Within DFT (r2SCAN), Hf2Ti4Ge3C3 (space group C2/c) is found to have a N(EF) including spin-orbit coupling of 0.40 per eV per atom.
Ba2ZnSbSe5 (space group Cmc2_1) was studied in r²SCAN+rVV10, where its N(EF) including spin-orbit coupling equals 0.38 per eV per atom.
Pd3PtZn4 (space group Pmmm) was studied in DFT (r2SCAN), where its N(EF) including spin-orbit coupling equals 0.28 per eV per atom.
Within r²SCAN+rVV10, BaCuBi2 (space group Cmcm) is found to have a N(EF) including spin-orbit coupling of 0.36 per eV per atom.
Pd2Pt4Cu (space group C2/m) was studied in DFT (r2SCAN), where its N(EF) including spin-orbit coupling equals 1.20 per eV per atom.
La2Rh4AuAs3 (space group P-4m2) was studied in DFT (r2SCAN), where its N(EF) including spin-orbit coupling equals 0.39 per eV per atom.
Within DFT (r2SCAN), BaAu3 (space group R-3m) is found to have a N(EF) including spin-orbit coupling of 0.28 per eV per atom.
FePtO4 (space group Cmmm) was studied in r²SCAN+U, where its N(EF) including spin-orbit coupling equals 0.43 per eV per atom.
Sc2Ir2Ga3Ge (space group Cm) was studied in DFT (r2SCAN), where its N(EF) including spin-orbit coupling equals 0.49 per eV per atom.
Li2IrPdN (space group P4/mmm) was studied in DFT (r2SCAN), where its N(EF) including spin-orbit coupling equals 0.27 per eV per atom.
K4MnNp3Te8 (space group R-3m) was studied in r²SCAN+rVV10, where its N(EF) including spin-orbit coupling equals 0.23 per eV per atom.
La2Pt4ZnSn3 (space group P-4m2) was studied in DFT (r2SCAN), where its N(EF) including spin-orbit coupling equals 0.52 per eV per atom.